First-principles data

optB88-vdW//rev-vdW-DF2 predicts that Si₂H₆* + Cl* → SiH₃SiH₂* + HCl* on Ti₅Si₃(0001) (Si/Ti termination) (remark: not checked against measurements; the program warned about an electronic state) has a reaction energy for separately adsorbed reactants and products of 2.30 eV. rev-vdW-DF2 predicts that the band of the antisymmetric Hf-N stretch of NH2 bonded to Hf (mixed with the rock of NH2 bonded to Hf; the lower in wavenumber of 2 such; one mode per cell) at the reacting site after the step N-H* + N-Hf(NH2)3* → (N)2Hf(NH2)2* + NH3 (earlier: HfCl4 binds at N-H and loses Cl as HCl, then NH3 replaces the grafted group's Cl with NH2, releasing HCl (three times)) on β-Si₃N₄(0001) functionalized with NH₂ at 6.0/nm² and NH at 6.0/nm² (slab model with a cell area of 1.5 nm²) (remark: not checked against measurements; the product may have lower forms) has an IIR per cell (E ⊥ surface) of 2.2 km/mol. RPBE gives As on Ge's site next to N on Ge's site in diamond-cubic Ge (Fd-3m) (at the measured lattice, charge 0, C3v symmetry) an average N–Ge bond length (3 bonds of the defect N, 64-site supercell, single k-point) of 1.959 angstrom. r2SCAN+rVV10//rev-vdW-DF2 gives breakdown of Al(CH₃)₃* into Al(CH₃)₂* and CH₃* on an Ru(0001) surface carrying a preadsorbed F layer of 11.8 atoms per nm² (periodic surface cell of 1.02 square nanometres) (remark: the same calculation in rev-vdW-DF2 missed its lab check on clean surfaces' barriers; any barrier to entering the layer is left out; no saddle, as the path falls straight to the products) a highest energy on the proposed pathway, relative to the vapor-phase reactant of -1.99 eV. binary-encounter-Bethe (BEB) theory on G0W0 levels//ωB97X-D3(BJ) gives gaseous Bi(OtBu) (name: (tert-butoxo)bismuth) (remark: not checked against measurements) a total electron-impact ionization cross section at 50 eV of 18.1 Å², a total electron-impact ionization cross section at 70 eV of 18.7 Å², a total electron-impact ionization cross section at 100 eV of 17.9 Å², a total electron-impact ionization cross section at 200 eV of 13.9 Å², a total electron-impact ionization cross section at 500 eV of 8.03 Å² and a total electron-impact ionization cross section at 1000 eV of 4.83 Å². LAK on r2SCAN geometries predicts that a Zn atom (bonded to 4 O; 3.70 Å from the defect) at an O vacancy (charge 0; the missing O was bonded to 1 In and 3 Zn; nearest metals Zn at 1.8 Å, Zn at 1.9 Å, In at 2.2 Å, Zn at 2.8 Å and Zn at 3.4 Å) in indium zinc oxide (amorphous, 1 In per 3 Zn) (remark: such values missed their lab check; a learned potential made the glass) has a C_Q (e²qQ/h) of ⁶⁷Zn of 22.8 MHz. PW6B95-D3(BJ)//ωB97X-D3(BJ) predicts that the reactant complex of the gas-phase ligand exchange Hf(N(CH3)2)4 + Al(CH3)2Cl → Hf(N(CH3)2)3Cl + Al(N(CH3)2)(CH3)2 (singlet state) (remark: not checked against measurements) has a H − H(separated reactants) at 298 K of -137.5 kJ/mol. HSE06 gives wurtzite ZnO:Na (8.33% of cation sites) with compensating O vacancies (4.17% of O sites) (no applied stress, one SQS realization with cell contents Zn₄₄Na₄O₄₆) (remark: not checked against measurements) an electromechanical coupling factor kt² of 7.3 %. r2SCAN+rVV10 gives the reaction Si-C + H2S → Si-SH + H-C of one molecule with one Si-C bond in amorphous SiOCN containing 11 atomic percent hydrogen (modeled as Si₄₀O₄₀N₁₈C₁₀H₁₄) (at one 1.88 Å bond picked as typical, with the attacked Si bonded to 2 O, 1 N and 1 C, and the leaving C to 2 H and 2 Si at angles of 106°, 106° and 129° to the bond, with the molecule beside it, before it reacts) (remark: the glass is a bond-switching model) a separation between the Si under attack and the departing C of 1.89 angstrom, a Si–S_mol distance at the attacked Si of 3.48 angstrom, a separation of the migrating hydrogen from the molecule-derived sulfur of 1.33 angstrom and a leaving C–transferred H separation of 4.13 angstrom. r2SCAN+rVV10 on rev-vdW-DF2 geometries predicts that an ordered monolayer of the phosphonic acid C18H39O3P (R-PO(OH)2 → RPO3* + H2, R = octadecyl) on clean Au(111) (Γ = 4.58 molecules nm⁻², 1/cell) (remark: this kind of calculation missed its lab check; such changes were mostly too negative; without the herringbone reconstruction) has a work function change upon coating of 0.28 eV. r2SCAN+rVV10 predicts that the band of the O-H stretch of OH bonded to two Al (the lower in wavenumber of 2 such; one mode per cell) at the reacting site before the step Ru(chd)(CO)3 → Ru(chd)(CO)2* + CO (chd = 1,3-cyclohexadiene) on α-Al₂O₃(0001) (hydroxylated, bridging OH: 15.3 nm⁻²) (slab model with a cell area of 1.4 nm²) has an average length of the stretching bonds of 0.961 angstrom and a Cartesian interatomic force constant along the bond of 49.2 eV/Å². RPBE//rev-vdW-DF2 gives the reaction CH3CH2I* → CH2CH2I* + H* on Ir(111) precovered with 3.1 acac per nm² (1.61 nm² cell, acac: acetylacetonate) (remark: the layer rearranges into a higher form than its reference, and a lower one may exist; an adsorbed state may be short-lived; the layer rearranges into a lower form than its reference; the layer has a lower arrangement that the search missed; the barrier may be too high, as the path starts above the reactants' lowest state; the search may have missed a lower arrangement of the layer) an activation barrier for the back reaction starting from separately adsorbed products of 1.05 eV. HSE06 ΔSCF on r2SCAN geometries gives La on Hf's site next to interstitial Li in monoclinic HfO2 (P21/c) (charge 0, atom: Li with 4 O at 1.82 to 1.99 Å and 4 Hf at 2.50 to 2.82 Å, part of the defect) (remark: such values missed their lab check, which had only other elements) a Li 1s core-level binding energy shift relative to substitutional Li on the Hf site in charge state -3 of 0.77 eV. r2SCAN+rVV10 gives a 1T-PtSe₂-monolayer-supported Nb3 cluster (most stable of the structures adsorbed flat) a shortest intracluster Nb–Nb distance of 2.59 angstrom, a shortest interatomic distance to Se in the surface of 2.48 angstrom, a total Bader charge of the cluster of 2.25 e, a sum of the Hirshfeld spin moments of the cluster atoms of 1.0 μ_B and an E_adh, frozen free-cluster reference (positive = bound) of 6.74 eV. r2SCAN+rVV10 predicts that the reaction PHC(CH3)3* → PH2* + CH2C(CH3)2(g) (β-hydride elimination; the group's β H atom goes to the P atom that bore the alkyl) at the two atoms of one dimer (Si-PHC(CH3)3 and Si-H) on otherwise H-covered Si(001) with a (2×1) reconstruction (2.36 nm² simulation cell) has a ZPE contribution to the reaction energy, taken to the separated products of -0.18 eV. PBEsol ΔSCF on r2SCAN+rVV10 geometries predicts that a Zn atom (in C2H5Zn; bonded to C, and to 3 O of the surface) of the adsorbed product of the step O-H* + ZnEt2 → O-ZnEt* + C2H6 on GaN(0001) with 75% OH and 25% H₂O on the top-layer Ga sites (adsorption density 0.95 nm⁻²) (remark: its lab check passed, but had no case like this; the slab has an unscreened polarization field; the surface is metastable, as it has a lower form; the slab's own field lowers the top's lines by roughly 0.2 eV against the substrate's; its calibration, in a metal, may not carry over; the product may have lower forms) has a Zn 2p3/2 BE (vs. E_vac of the adsorbate-free surface, one-point calibration to experiment) of 1025.87 eV. HSE06 on r2SCAN geometries gives an O atom (bonded to 3 In and 1 Zn; 2.95 Å from the defect) at interstitial H (charge -1; as H on metal; nearest metals Zn at 1.6 Å, In at 2.0 Å, In at 2.7 Å, Zn at 2.7 Å and Zn at 2.8 Å) in indium zinc oxide (amorphous, 1 In per 1 Zn) (remark: such values missed their lab check; a learned potential made the glass; usually not the lowest form at this charge; includes a lasting rearrangement of the glass) a C_Q (e²qQ/h) of ¹⁷O of -2.41 MHz. r2SCAN+rVV10//rev-vdW-DF2 predicts that SiF2I2 adsorbed on Si-terminated ZrSi2(021) (axes c < a < b) (remark: the same calculation in rev-vdW-DF2 missed its lab check on binding energies; some starts fell apart, so it may be short-lived) has a harmonic Gibbs free energy of adsorption at 10 Pa and 200 °C of 0.74 eV, a harmonic Gibbs free energy of adsorption at 10 Pa and 300 °C of 1.00 eV and a harmonic Gibbs free energy of adsorption at 10 Pa and 400 °C of 1.25 eV. r²SCAN gives Si₃Ge (space group P-4m2) in which Tl replaces 1.04% of the Si atoms (3.8×10²⁰ cm⁻³) (ordered alloy, charge-neutral dopants repeated periodically, Si_2Ge_2-coordinated site, cell at the pristine-host r2SCAN lattice, site symmetry mm2 (C2v), spin-orbit omitted) (remark: not checked against measurements; another form is close in energy, and other methods may prefer it) a VBM position above EF of 0.159 eV and an EC − EF of 0.575 eV. rev-vdW-DF2 gives atomic F adsorbed on Al-terminated γ-TiAl(110) precovered with 21.2 F per nm² (1.37 nm² cell) (remark: the surface itself rearranges; an adsorbed state may be short-lived; the layer has a lower arrangement that the search missed; may include a further rebuilding of the surface; the layer is metastable) a d_min(F–Al), adsorbate F to surface Al of 1.81 angstrom. r2SCAN+rVV10 predicts that NF₃ adsorbed on single-layer WSe₂ without a substrate (undissociated, 0.66 molecules/nm²) has a shortest nonbonded N···Se distance between adsorbate N and surface Se of 3.39 angstrom and a largest Δr(F–N) upon adsorption of 0.001 angstrom. r²SCAN predicts that a N dopant on an O site in hafnon (hafnium silicate) (net spin moment: 2 μB for charge +3, 1 μB for charge +2, metastable defect configuration for charge +2) (remark: one charge is never the lowest (negative U); the same atoms are lower as another defect; the spin is unsure; from an extrapolated curve; such values missed their lab check) has a relaxation energy in charge state +3, from the equilibrium geometry of charge state +2 of 1.46 eV and a Huang–Rhys factor in charge state +3, starting from the geometry of charge state +2 of 48. HSE06 on r2SCAN geometries gives an O atom (bonded to 1 Ga and 3 Zn; 2.79 Å from the defect) at interstitial H (charge -1; as H on metal; nearest metals Zn at 1.6 Å, Zn at 1.8 Å, Zn at 2.6 Å, Ga at 2.9 Å and Ga at 3.4 Å) in amorphous mixed oxide of indium, gallium and zinc in the atomic proportions 1:3:6 (remark: such values missed their lab check; a learned potential made the glass; usually not the lowest form at this charge; includes a lasting rearrangement of the glass) a C_Q (e²qQ/h) of ¹⁷O of 3.90 MHz. PBE0-D3(BJ)/SMD//B3LYP-D4 with no outer waters predicts that the aqueous conversion of [Rh(C2H7NO)(H2O)4]³⁺ (octahedral, singlet, ligand bound by 1 alcohol OH and 1 amine N, protonated at coordinated alcohol O) to [Rh(C2H7NO)(H2O)5]³⁺ (octahedral, singlet, ligand bound by 1 amine N, protonated at alcohol O) (balanced by liquid water; ligand, in any protonation state: ethanolamine) (remark: not checked against measurements; a structure keeps a stray imaginary mode) has a ΔG°(25 °C) of 12.0 kJ/mol.